First-principles data

Q: What does DFT (r2SCAN) give for Sc3Zr4Ir4Cu3Sn3Sb4 [C2]?
A: The volume per atom is 20.7 Å³/atom.

Q: What does DFT (r2SCAN) give for a neutral missing In atom (v(In)) in La₁₉Ir₄In₁₇ [No. 83]?
A: The vacancy-induced change in total magnetic moment is 0.00 Bohr magnetons.

Task: estimate the r²SCAN+rVV10 result for TlZr₂AsSe₂ [No. 160].
Answer: volume per atom 23.7 Å³/atom

Task: estimate the DFT (r2SCAN) result for a (112) slab of Ca₂GaNbO₆ [No. 14].
Answer: E_surf 1.37 J m-2

Task: estimate the DFT (r2SCAN) result for Cs₂CaI₄ [No. 139].
Answer: density ρ 3.73 g/cm3, energy relative to the most stable decomposition products 16 meV/atom and cohesive energy (E_coh) 3.04 eV/atom

Task: estimate the hybrid DFT (HSE06) result for inverse spinel magnesium gallate [No. 74].
Answer: theoretical direct gap E_g^dir 4.53 eV

Task: estimate the DFT (r2SCAN) result for ErGa₆ [No. 125].
Answer: E_f -0.33 eV/atom

Task: estimate the DFT (r2SCAN) result for Ca₂PtO₄ [No. 189].
Answer: E_f -2.18 eV/atom

Q: What does r²SCAN+rVV10 give for KCa₄Hg₂TlC₁₆ [No. 156]?
A: The elongation of the equilibrium morphology is 1, the equilibrium morphology flatness is 5.91, the dominant facet family's share of the equilibrium crystal shape (ECS) area is 69 %, the average surface energy of the equilibrium crystal shape is 0.59 J m-2, the formation energy ΔE_f for a 5 nm crystallite is -0.003 eV/atom and the Wulff shape sphericity Ψ is 0.58.

Task: estimate the r²SCAN+U result for NiV₂O₆ (nickel metavanadate) [No. 15].
Answer: theoretical direct gap E_g^dir 2.98 eV

Task: estimate the r²SCAN+D4 result for V2W3O14 [R-3m].
Answer: E_f -2.35 eV/atom

Task: estimate the DFT (r2SCAN) result for FeCo₂Ge₄ [No. 12].
Answer: volume per atom 14.5 Å³/atom

Q: What does DFT (r2SCAN) give for CsRe12Si10Sb2 [P4/mmm]?
A: The volume per atom is 16.4 Å³/atom.

Task: estimate the DFT (r2SCAN) result for K₃MoO₅ [No. 139].
Answer: E_f -2.03 eV/atom

Q: What does DFT (r2SCAN) give for CsBaPtAu₂ [No. 63]?
A: The density ρ is 9.01 g/cm3, the energy relative to the most stable decomposition products is 72 meV/atom, the cohesive energy (E_coh) is 3.61 eV/atom and the electronic DOS g(E_F) is 0.51 per eV per atom.

Q: What does DFT (r2SCAN) give for Mg₁₃Hg₄Al₁₂ [No. 217]?
A: The B_0 is 56 GPa.